Compound & Space group & System & Theory & Remark & Result \\
\hline
monoclinic HfO2 & P2_1/c & Sc(Hf)-Vac(O) complex, charge 0, spin 1/2, on the O site with 3 Hf at a mean 2.08 Å, about C1 symmetry, nucleus: O with 3 Hf at 2.05 to 2.11 Å, 2.11 Å from the atom with the most spin & DD-PBE0 on HSE06 geometries & - & isotropic hyperfine parameter a for ¹⁷O -5.23 MHz; A_dip(¹⁷O) (A∥ = A_iso + 2A_dip) -3.15 MHz; integrated spin magnetization in the atom's Voronoi volume 0.049 electrons \\
α-Al2O3 & R-3c & Be on Al's site, charge +1, spin 1, about C1 symmetry, nucleus: O with 4 Al at 1.87 to 2.03 Å, 2.48 Å from the atom with the most spin & r2SCAN on HSE06 geometries & in a test radical the isotropic part was over 25% off the all-electron value & isotropic hyperfine parameter a for ¹⁷O -11.5 MHz; A_dip(¹⁷O) (A∥ = A_iso + 2A_dip) -12.2 MHz \\